| compound | system | functional | remark | thermochemical threshold energy at 0 K [eV] |
|---|---|---|---|---|
| gas-phase dissociative electron attachment e⁻ + SH(OiPr) → S(OiPr)⁻ + H | - | r2SCAN-D4//ωB97X-D3(BJ) | not checked against measurements | 1.58 |
| gas-phase dissociative electron attachment e⁻ + W(OMe) → W + OCH3⁻ | - | ωB97M-V//ωB97X-D3(BJ) | not checked against measurements; includes a large, rough spin-orbit shift; a ground state's spin is unsure | 2.66 |
| gas-phase dissociative ionization e⁻ + Ru(PhEt) → Ru + PhEt⁺ + 2 e⁻ | PhEt: ethylbenzene | r2SCAN-D4//ωB97X-D3(BJ) | not checked against measurements; an atom's spin-orbit lowering may be too small | 10.37 |
| gas-phase dissociative electron attachment e⁻ + InF3(NHMe2) → InF3⁻ + HNMe2 | - | ωB97M-V//ωB97X-D3(BJ) | not checked against measurements | -0.81 |
| the gas-phase ion-pair formation e⁻ + InCl2(OMe) → InCl(OMe)⁺ + Cl⁻ + e⁻ | - | B2GP-PLYP-D3(BJ)//ωB97X-D3(BJ) | not checked against measurements | 7.89 |
| dissociative attachment of a free electron to SbOCl2 (gas phase, products SbOCl⁻ and Cl) | - | CCSD(T)//ωB97X-D3(BJ) | not checked against measurements | -0.31 |
| gas-phase dissociative ionization e⁻ + SiH3(OtBu) → SiH3 + OtBu⁺ (rearranged) + 2 e⁻ | - | CCSD(T)//ωB97X-D3(BJ) | not checked against measurements | 10.72 |
| electron-induced loss of a singly charged chlorine cation from gas-phase GaCl2(OH2) leaving neutral GaCl(OH2) and 2 free electrons | - | CCSD(T)//ωB97X-D3(BJ) | not checked against measurements | 15.17 |
| the gas-phase dissociative electron attachment e⁻ + Ru(CO)4(PF3) → Ru(CO)4 + PF3⁻ | - | ωB97M-V//ωB97X-D3(BJ) | not checked against measurements | 1.83 |
| dissociative attachment of a free electron to PH2(NCO) (gas phase, products PH(NCO)⁻ and H) | - | ωB97M-V//ωB97X-D3(BJ) | not checked against measurements | 1.69 |
| the gas-phase dissociative ionization e⁻ + SbOBr3 → SbBr3 + O⁺ + 2 e⁻ | - | B2GP-PLYP-D3(BJ)//ωB97X-D3(BJ) | not checked against measurements | 16.03 |
| gas-phase dissociative ionization e⁻ + NEtMe2 → CH2NMe2 + CH3⁺ + 2 e⁻ | parent molecule: ethyldimethylamine | ωB97M-V//ωB97X-D3(BJ) | - | 13.13 |
| gas-phase dissociative electron attachment e⁻ + SnHMe2 → SnMe2 + H⁻ | - | B2GP-PLYP-D3(BJ)//ωB97X-D3(BJ) | not checked against measurements | 1.33 |
| dissociative attachment of a free electron to CF3CH2I (gas phase, products CF3CH2⁻ and I) | parent molecule: 1,1,1-trifluoro-2-iodoethane | B2GP-PLYP-D3(BJ)//ωB97X-D3(BJ) | not checked against measurements | 0.86 |
| gas-phase dissociative ionization e⁻ + Ru(cod)(CO) → Ru(cod) + CO⁺ + 2 e⁻ | cod: 1,5-cyclooctadiene | r2SCAN-D4//ωB97X-D3(BJ) | not checked against measurements | 15.88 |
| the gas-phase dissociative ionization e⁻ + InMe2(NHMe) → InMe2 + NHMe⁺ (rearranged) + 2 e⁻ | - | CCSD(T)//ωB97X-D3(BJ) | not checked against measurements | 8.98 |